PBEsol run on cubic ReAl₁₂ (Im3̄, #204), geometry optimized at the r²SCAN level finished: mean Fermi velocity = 7.18 ×10⁵ m/s
r2SCAN run on hexagonal Nb₇Ru₆B₈ (P6/m, #175), geometry optimized at the r²SCAN level finished: mean Fermi velocity = 2.94 ×10⁵ m/s
LAK run on Heusler CuAuZn2 (Fm-3m), r2SCAN structure (remark: the lattice has imaginary phonons at 295 K in one or more functionals) finished: mean Fermi velocity = 14.5 ×10⁵ m/s
HSE06 run on orthorhombic Y₂ReC₂ (Pnma, #62), structure optimized with r2SCAN, axes chosen so that c > a > b finished: mean Fermi velocity = 4.63 ×10⁵ m/s